Simulation summary

With HSE06, we obtain for Fe2Pd5Pt (I4/mmm) a formation energy referenced to the Pm-3m phases of FePt3 and FePd3 of -5.219 meV atom⁻¹, a Poisson's ratio (Voigt–Reuss–Hill average) of 0.331, a polycrystalline longitudinal sound velocity of 4.902 km/s, a speed of sound (shear waves, polycrystal) of 2.466 km/s and a Debye temperature from elastic constants of 337.6 K.